DFT results

According to DFT-PBE, intermetallic Tm$_5$Ni$_6$In$_{11}$ (Cmmm) has a volume of 20 Å³ per atom.
At the DFT-PBEsol level, Y2ScIn3N6 (C2) (+2.4% uniaxial strain along [001]) shows an average electron effective mass of 0.17 m_e.
At the rVV10 level, L11 PtCu (pressure: 12 GPa) shows a calculated bandgap energy of 0.0 eV.
At the GFN1-xTB (tight binding) level, B$_4$SbAs$_2$P (P$\bar{4}$2m) shows a bulk modulus B of 146 GPa.